Calculated properties

DD-r2SCANH with spin-orbit coupling predicts that BaLu2O4 (space group Cmcm) has an excess of the least direct gap over the band gap by DD-r2SCANH of 0.02 eV.
DD-r2SCANH with spin-orbit coupling predicts that CsLiHgTe₂ (space group I-4m2) has an excess of the least direct gap over the band gap by DD-r2SCANH of 0.00 eV.
DD-r2SCANH with spin-orbit coupling predicts that PtIn₆Ga₂O₈ (space group Fm-3m) has an excess of the least direct gap over the band gap by DD-r2SCANH of 0.04 eV.
DD-r2SCANH with spin-orbit coupling predicts that carlfriesite (CaTe₃O₈) has an excess of the least direct gap over the band gap by DD-r2SCANH of 0.07 eV.